r²SCAN run on regular C-C bond with added NH near the interface of SiO2 on the polar faces of 4H-SiC (model 4), 1.1 Å into the 4H-SiC from interface 1, the Si face, (0001), of 4H-SiC against SiO2 (remark: one site in one model; a lower structure may be missing; the defect moves or rebonds away from this site; not checked against measurements) finished: EB vs. free NH radical, positive if bound, constant charge 0 = 3.47 eV, binding energy (positive if bound) relative to a free NH radical (Fermi level at mid-gap of 4H-SiC) = 3.47 eV, binding energy (positive if bound) relative to a free NH radical (Fermi level at the CBM of 4H-SiC) = 3.47 eV
r²SCAN run on an O vacancy with added NH near the interface of Al2O3 on Si(001), 0.2 Å into the amorphous Al2O3 from interface 1, the upper (001) face of Si against Al2O3 (remark: one site in one model; not checked against measurements) finished: EB vs. free NH radical, positive if bound, constant charge 0 = 5.53 eV, binding energy (positive if bound) relative to a free NH radical, Fermi level at the VBM of Si = 5.53 eV, ΔEb (positive if bound) vs. free •NH, EF = (E_VBM + E_CBM)/2 of Si = 5.53 eV, NH binding energy vs. the free radical, positive when bound, EF at the Si CBM = 5.53 eV
HSE06 run on oxygen vacancy with added NH near the interface of monoclinic HfO₂(001) on amorphous SiO₂, 2.0 Å into the amorphous SiO2 from interface 1 (remark: one site in one model; includes a wider rearrangement of the stack; not checked against measurements) finished: binding energy (positive if bound) relative to a free NH radical (Fermi level at the VBM of monoclinic HfO2) = 4.25 eV